Calculated properties

Compound, Symmetry, System, Theory, Remark, Result
GeSi₅, #12, -, DFT-LDA, -, E_f 0.02 eV per atom
tetragonal double perovskite Sr₂GaSbO₆, -, "neutral antimony vacancy (V_Sb), calculated in a cell of 40 atoms", RPBE, -, total spin magnetic moment of the cell 5.002 μ_B; maximum atom-resolved spin moment 0.553 μ_B
Sb2Se2Te, R3m, "sheet, 2 layers", HSE06@PBE, -, calculated lowest direct bandgap 0.629 eV
Cd₂In₃GaO₈, #166, "neutral gallium antisite on the indium site (Ga_In), 28 atoms per supercell, pure elements as reference", DFT (PBEsol), -, ΔE_f -0.58 eV
SnSSe, -, free-standing 2D crystal, MS2, doubtful, IP 6.52 eV
ZrTaS₂Se₂, #6, "free-standing 2D crystal, 3 layers thick", DFT-LDA, doubtful, workfunction 5.42 eV
GaAlAsP, #24, -, HSE06+D4, doubtful: it includes the strain energy of another functional's geometry, mixing energy relative to GaAlAs₂ and GaAlP₂ in the P4̄m2 structure 2.960 meV per atom
LiBeAs, #129, "(100) face, t_film = 5.6 Å", DFT (PBE), -, electron affinity (EA) 3.76 eV
CoNiCu, #107, -, PET-OMat-S (machine-learned potential), -, E_f 0.06 eV per atom
NbCrAlC, #187, "(112̄0) face, t_film = 6.0 Å", r2SCAN meta-GGA, doubtful, workfunction 3.80 eV
Na4ClF3, Pm-3m, -, DFT (PBE), -, bulk modulus B_0 35 GPa
LaSiGeNbO8, I-4m2, -, DFT (PBEsol), -, m_h* (harmonic average over directions) 1.218 m_0
LaY₂H₆F₃, #166, -, DFT (PBEsol), doubtful, m_h* (harmonic average over directions) 0.196 m_0
TaGe₂, #180, "(0001) face, t_film = 4.5 Å", DFT (PBEsol), -, density of states N(E) averaged over approximately E_F ± 0.2 eV 0.648 states/eV per atom
Hf₃Si₃N₈, #166, "carbon incorporated on the nitrogen sublattice (C_N) (next to 1 Hf and 3 Si), 1-in-16 replacement", DFT (PBE), -, length of lattice vector a 5.936 Å; c 15.26 Å; average bond length at the dopant site (4 nearest neighbors) 2.099 Å; volume change per atom 1.017 %
MnFeCl4, C2/m, "sheet, 1 layer", rev-vdW-DF2, -, magnetization M 1.50 μB/atom